Computed values

HfO2 (space group Pca21), H on O's site, on the 4a site with 4 Hf + 3 O neighbours at a mean 2.33 Å by r²SCAN with HSE06 band edges (remark: the carriers may be the host's own; such peaks were too low in GaN; this method missed its lab check on levels) => emission maximum assuming radiative hole capture by a center of charge -1 3.35 eV
ordered Sc0.125Al0.875N (space group #8), Cr_i defect, ordered phase of the alloy by r²SCAN with HSE06 band edges (remark: a lower state may be missing; an unsure finite-size correction; such peaks were too low in GaN) => vertical emission energy for radiative electron capture by the +3 state 2.13 eV
wurtzite AlN (space group P63mc), interstitial Ru by r²SCAN with HSE06 band edges (remark: a lower state may be missing; an unsure finite-size correction; such peaks were too low in GaN) => emission maximum assuming radiative hole capture by a center of charge +1 2.12 eV
sinoite (disilicon dinitride oxide), Au_i defect by r²SCAN with HSE06 band edges (remark: a lower state may be missing; the carriers may be the host's own; such peaks were too low in GaN) => emission maximum assuming radiative hole capture by a center of charge 0 2.62 eV
alpha-trisilicon tetranitride, Au_i defect by r²SCAN with HSE06 band edges (remark: a lower state may be missing; such peaks were too low in GaN) => emission maximum assuming radiative hole capture by a center of charge 0 2.73 eV
CuAu-I Ga0.5Al0.5As, Fe_Ga defect, ordered phase of the alloy by r²SCAN with HSE06 band edges (remark: such peaks were too low in GaN; this method missed its lab check on levels) => vertical emission energy for radiative electron capture by the 0 state 0.82 eV
ceria (cerium(IV) oxide) (space group #225), Cu_i defect by r²SCAN with HSE06 band edges (remark: a lower state may be missing; such peaks were too low in GaN) => vertical emission energy for radiative electron capture by the +2 state 1.49 eV
cristobalite-like germanium(IV) selenide (space group #122), Mg_Ge defect by r²SCAN+rVV10 with HSE06 band edges + a polaron self-interaction correction (remark: a charge may not be stable; such peaks were too low in GaN) => vertical emission energy for radiative electron capture by the -1 state 1.11 eV
IGZO (space group #160), Rh_In defect by r²SCAN with HSE06 band edges (remark: such peaks were too low in GaN) => vertical emission energy for radiative electron capture by the +1 state 1.03 eV
cubic diamond (carbon), H_i defect by r²SCAN with HSE06 band edges (remark: such peaks were too low in GaN; not checked against measurements) => vertical emission energy for radiative electron capture by the +1 state 2.51 eV
ordered Ge0.25Si0.75 (space group #115), Co_i defect, ordered phase of the alloy by r²SCAN with HSE06 band edges (remark: a lower state may be missing; such peaks were too low in GaN; this method missed its lab check on levels) => emission maximum assuming radiative hole capture by a center of charge 0 0.70 eV
ordered In0.125Al0.875N (space group #8), As_N defect, alloy with ordered site occupancy, 2a crystallographic site with 4 adjacent aluminum atoms, 1.94 Å away on average by r²SCAN with HSE06 band edges (remark: such peaks were too low in GaN) => vertical emission energy for radiative electron capture by the +1 state 2.54 eV